{"formula": "CsAcSnS3", "sg": "P2_1/m, no. 11", "xc": "HSE06 hybrid DFT", "calculated energy gap [eV]": 1.66}
{"formula": "V4Ru5Ga", "sg": "P4/mmm, no. 123", "xc": "r2SCAN meta-GGA", "calculated energy gap [eV]": 0.00}
{"formula": "rock-salt thallium iodide", "expt.": "TlI (Cmcm): band gap = 2.79 eV", "xc": "r2SCAN+rVV10", "calculated energy gap [eV]": 2.26}
{"formula": "Na3PdSc3O8", "sg": "R-3m, no. 166", "xc": "r2SCAN meta-GGA", "calculated energy gap [eV]": 2.01}
{"formula": "YSc2Cu4Ge2Si2", "sg": "Immm", "xc": "r2SCAN meta-GGA", "calculated energy gap [eV]": 0.00}
{"formula": "Ti5Co7", "sg": "P-3m1, no. 164", "xc": "r2SCAN meta-GGA", "calculated energy gap [eV]": 0.00}
{"formula": "In3MoO7", "sg": "P2_1, no. 4", "xc": "HSE06 hybrid DFT", "calculated energy gap [eV]": 1.37}
{"formula": "ordered Cs0.5Na0.5TlBr4", "sg": "I-4, no. 82", "xc": "HSE06 hybrid DFT", "calculated energy gap [eV]": 2.63}
{"formula": "Gd2Cr2C3", "sg": "C2/m, no. 12", "xc": "r2SCAN meta-GGA", "calculated energy gap [eV]": 0.00}
{"formula": "As2Se3", "sg": "C2/m", "expt.": "As2Se3 (amorphous): optical gap = 1.73 eV (300 K, bulk glass)", "xc": "HSE06 hybrid DFT", "calculated energy gap [eV]": 1.06}
{"formula": "Tl4Nb2O7", "sg": "P-3m1, no. 164", "xc": "r2SCAN+rVV10", "calculated energy gap [eV]": 2.60}
{"formula": "CeYTh2Se4", "sg": "P2/m, no. 10", "xc": "HSE06 hybrid DFT", "calculated energy gap [eV]": 0.00}
{"formula": "K2Cr2GeSe6", "sg": "C2/m, no. 12", "xc": "HSE06 hybrid DFT", "calculated energy gap [eV]": 1.32}
{"formula": "KNaMgH4", "sg": "Cmcm, no. 63", "xc": "HSE06 hybrid DFT", "calculated energy gap [eV]": 4.45}
{"formula": "Gd2S3-type yttrium oxide", "expt.": "Y2O3 (Ia-3): band gap = 5.6 eV (approximate)", "xc": "HSE06 hybrid DFT", "calculated energy gap [eV]": 4.28}
{"formula": "BaRu4As12", "sg": "Im-3, no. 204", "xc": "HSE06 hybrid DFT", "calculated energy gap [eV]": 0.00}
{"formula": "AgCrO4", "sg": "P2_1/c, no. 14", "xc": "r2SCAN meta-GGA", "calculated energy gap [eV]": 0.42}
{"formula": "HfFe2Si2", "sg": "Pbcm, no. 57", "xc": "HSE06 hybrid DFT", "calculated energy gap [eV]": 0.00}
{"formula": "C15H15N5O3Zn", "sg": "P-1, no. 2", "xc": "HSE06 hybrid DFT", "calculated energy gap [eV]": 3.42}
{"formula": "RbBaNbSe4", "sg": "P2_1/m, no. 11", "xc": "HSE06 hybrid DFT", "calculated energy gap [eV]": 2.52}
{"formula": "CaY2PuN4", "sg": "P2/m, no. 10", "xc": "r2SCAN meta-GGA", "calculated energy gap [eV]": 0.00}
{"formula": "Bi(BF4)3", "sg": "P63/m", "xc": "HSE06 hybrid DFT", "calculated energy gap [eV]": 7.96}
{"formula": "Cu2BeGeS4", "sg": "I-42m, no. 121", "xc": "HSE06 hybrid DFT", "calculated energy gap [eV]": 1.53}
{"formula": "Sr3Au2Zn2Sb4", "sg": "P-3m1, no. 164", "xc": "HSE06 hybrid DFT", "calculated energy gap [eV]": 0.00}